Calculated properties

The (110) surface of TmAl2 (Fd-3m) (ending in Al over TmAl) was studied in DFT-r2SCAN, where its workfunction equals 4.4 eV.
the (110) ZrRu3C surface (#221) (top layer ZrRuC, then 2 Ru) was studied in DFT-r2SCAN, where its workfunction equals 3.7 eV.
the (0001) Dy5Tl3 surface (#193) (top layer Dy3Tl3, then 2 Dy) was studied in DFT-r2SCAN, where its workfunction equals 3.8 eV.
The (001) surface of Ti6CO3N2 (C2/m) (ending in half a plane of N over Ti, O, Ti and C) was studied in DFT-r2SCAN, where its workfunction equals 3.5 eV.
The (0001) surface of Sr2CuZnO2Se2 (P3m1) (ending in Sr over O) was studied in DFT-r2SCAN, where its workfunction equals 2.3 eV.
Within DFT-r2SCAN, the (101) ErRh3Si2 surface (#74) (top layer 2 Si, then ErRh2) is found to have a workfunction of 4.6 eV.
Within DFT-r2SCAN, the (0001) surface of BaLaPd4Sn2 (P-6m2) (ending in half a plane of Ba over Pd) is found to have a workfunction of 1.5 eV.
the (10-10) Zr2InC MAX phase surface (top layer In (out of Zr2In), then 2 Zr (out of Zr2In) and 2 C) was studied in DFT-r2SCAN, where its workfunction equals 3.7 eV.
Within DFT-r2SCAN, the (001) MgIn surface (#123) (top layer Mg, then In) is found to have a workfunction of 4.0 eV.
the (001) V7Sn surface (#139) (top layer VSn, then 2 V) was studied in DFT-r2SCAN, where its workfunction equals 4.0 eV.
the (110) Cu2HgSnSe3S surface (#8) (top layer Hg, then Se) was studied in DFT-r2SCAN, where its workfunction equals 5.4 eV.
the (100) Sr4Ti4O11 surface (#38) (top layer Sr2O, then O) was studied in DFT-r2SCAN, where its workfunction equals 2.6 eV.
the (0001) Y7Rh3 surface (#186) (top layer half a plane of Y, then 3 Rh) was studied in DFT-r2SCAN, where its workfunction equals 3.1 eV.
the (010) Mn5Ge2 surface (#72) (top layer half a plane of Mn, then Mn and Ge) was studied in DFT-r2SCAN, where its workfunction equals 4.1 eV.
Within DFT-r2SCAN, the (100) Ge3Se4 surface (#12) (top layer half a plane of Ge, then 2 Se) is found to have a workfunction of 4.9 eV.
the (111) Sr3InO surface (#221) (top layer Sr3In, then O) was studied in r2SCAN+rVV10, where its workfunction equals 3.4 eV.
The (110) surface of GdCu (Pm-3m) (ending in GdCu over GdCu) was studied in DFT-r2SCAN, where its workfunction equals 3.2 eV.
Within DFT-r2SCAN, the (001) ErB2C2 surface (#127) (top layer half a plane of Er, then B2C2) is found to have a workfunction of 3.5 eV.
the (001) Zr8Co2IrCu surface (#21) (top layer half a plane of Zr, then Zr) was studied in DFT-r2SCAN, where its workfunction equals 3.4 eV.
Within DFT-r2SCAN, the (20-1) Ba2Ir3O10 surface (#12) (top layer Ba2O4, then O) is found to have a workfunction of 4.2 eV.
the (210) HfCuGe surface (#62) (top layer Ge, then Hf) was studied in DFT-r2SCAN, where its workfunction equals 4.3 eV.
Within DFT-r2SCAN, the (010) Ti5O9 surface (#2) (top layer Ti, then O) is found to have a workfunction of 3.1 eV.
Within DFT-r2SCAN, the (111) surface of C15 LaNi2 (Fd-3m) (ending in half a plane of La over Ni) is found to have a workfunction of 3.1 eV.
Within DFT-r2SCAN, the (001) surface of LaCo2Ge2 (I4/mmm) (ending in half a plane of La over Ge) is found to have a workfunction of 2.0 eV.